DFT results

Q: What does the study of a defect (r²SCAN, along one configuration coordinate) give for potassium substituting for barium (K_Ba) in Ba3PtZrSe2S4 (#14)?
A: The defect Huang-Rhys factor S is 23.0 and the room-temperature spectral width of the acceptor emission is 0.39 eV.